Calculated properties

| formula | symmetry | case | functional | result |
|---|---|---|---|---|
| YIr2P2 | - | (100) thin film, about 8 Å thick (on the ordered crystal's own axes), with Pt for the outermost Ir | PBEsol | mean distance to the nearest neighbour 2.469 Å; height between the outermost atoms 6.711 Å; distance from a replaced site to the nearest atom of the rest of the film 2.346 Å |
| Hf2TaNbGe2 (001) | Immm | 7.3 Å film | r2SCAN | mean distance to the nearest neighbour 2.730 Å; distance between the film's outermost nuclei 4.669 Å; shortest distance between two atoms 2.724 Å |